crystal	symmetry	functional	result	experiment
3C-SiC	-	rVV10	calculated energy gap 1.59 eV	band gap = 2.2 eV (3C, bulk)
Mn2SeTe	P-6m2, #187	PW91	net magnetization 0.00 μ_B/atom	-